HSE06 hybrid DFT predicts that ScAlN2 [P2/m] has a calculated widest band gap in the vicinity of the Fermi level of 1.916 eV and a calculated E_LUMO − E_HOMO of 1.916 eV.
HSE06 hybrid DFT gives the (10-10) surface of TiPdIn [P6_3/mmc] (thickness t = 8.0 Å) a calculated band gap of 0.00 eV.
GW (G0W0 from r²SCAN) gives a (010) film of Li2TlCl3 (about 8 Å thick (on the ordered crystal's own axes)) a calculated E_g^dir of 6.365 eV.
vdW-DF-cx predicts that a thin film exposing the (11-20) face of Ba2PdGe (around 9 Å in thickness, indices relative to the ordered structure's axes, outermost Pd exchanged for Au) has a vacuum work function of 1.97 eV.